DFT results

Within TASK, an O vacancy with added N near the interface of amorphous Al2O3 on amorphous InGaZn4O7 (0.2 Å into the amorphous Al2O3 from interface 1) (remark: one site in one model; a metastable level in HSE06; the glass itself may hold the carrier; the same calculation in HSE06 missed its lab check) is found to have a Fermi level above the amorphous InGaZn$_{4}$O$_{7}$ VBM at which charge states +1 and 0 have equal formation energy of 0.23 eV and a Fermi level above the amorphous InGaZn$_{4}$O$_{7}$ VBM at which charge states 0 and -1 have equal formation energy of 0.40 eV.
oxygen vacancy near the a-HfO$_{2}$/a-InGaZn$_{4}$O$_{7}$ interface (interface 2, depth 2.0 Å into a-InGaZn$_{4}$O$_{7}$, CN(Ga) = 1, CN(In) = 1, CN(Zn) = 2) was studied in HSE06 (remark: one site in one model; one charge is only metastable; the defect moves or rebonds away from this site; includes a wider rearrangement of the stack; not converged with the cell's size; a lower structure may be missing; this method missed its lab check), where its Fermi level above the amorphous InGaZn$_{4}$O$_{7}$ VBM at which charge states +2 and +1 have equal formation energy equals 3.69 eV, its CTL (+2/+1) depth below the a-InGaZn$_{4}$O$_{7}$ CBM equals -1.22 eV, its Fermi level above the amorphous HfO$_{2}$ VBM at which charge states +2 and +1 have equal formation energy equals 3.71 eV and its CTL (+2/+1) depth below the a-HfO$_{2}$ CBM equals 1.84 eV.